single Ru adatom on one layer of pseudomorphic Nb on Ta(110)
functional: r²SCAN+rVV10
remark: the added element's arrangement is assumed
adatom–Nb bond length (shortest) at the most stable site: 2.38 Å
Δz from the clean surface's topmost atom, at the most stable binding site: 1.69 Å
Bader partial charge at the energetically preferred site: -0.92 e
absolute Hirshfeld spin moment of the adatom at its most stable site: 0.00 Bohr magnetons